First-principles data

We ran DFT-r2SCAN on Mn3Zn2Ge5 [P4/mmm] and found that its calculated density is 6.71 g/cc, its E_hull (compound itself excluded from the hull) is 211 meV atom⁻¹, its cohesive energy (E_coh) is 3.09 eV per atom and its DOS at E_F is 0.43 per eV per atom.
When MgAuScSiS₄ [P1] is calculated with r2SCAN+rVV10, the calculated density is 4.33 g/cc, the E_hull (compound itself excluded from the hull) is 86 meV atom⁻¹, the cohesive energy (E_coh) is 4.63 eV per atom and the DOS at E_F is 0.04 per eV per atom.
When Nb₃Mo₂C [P4/nmm] (spin polarisation off) is calculated with DFT-r2SCAN, the calculated density is 8.97 g/cc, the cohesive energy (E_coh) is 6.66 eV per atom and the DOS at E_F is 0.516 per eV per atom.
When V₆ZnSn [P4/mmm] is calculated with DFT-r2SCAN, the calculated density is 6.88 g/cc, the E_hull (compound itself excluded from the hull) is 7 meV atom⁻¹ and the cohesive energy (E_coh) is 4.19 eV per atom.
When Li₄Mn₈Fe₃GaO₁₆ [P4̄m2] is calculated with r2SCAN+U, the calculated density is 4.09 g/cc and the E_hull (compound itself excluded from the hull) is 24 meV atom⁻¹.
We ran r2SCAN+rVV10 on CuWO₃(NO₃) [P2₁] and found that its calculated density is 5.06 g/cc, its E_hull (compound itself excluded from the hull) is 135 meV atom⁻¹, its cohesive energy (E_coh) is 5.00 eV per atom and its DOS at E_F is 0.06 per eV per atom.
We ran DFT-r2SCAN on Nb3N [P21/m] and found that its calculated density is 8.08 g/cc, its cohesive energy (E_coh) is 6.68 eV per atom and its DOS at E_F is 0.554 per eV per atom.
When Ga₂O [P3̄m1] is calculated with DFT-r2SCAN, the calculated density is 5.46 g/cc, the E_hull (compound itself excluded from the hull) is 541 meV atom⁻¹, the cohesive energy (E_coh) is 3.48 eV per atom and the DOS at E_F is 0.16 per eV per atom. In the lab, Ga2O (phase not stated) shows a density of 4.77 g/cm³.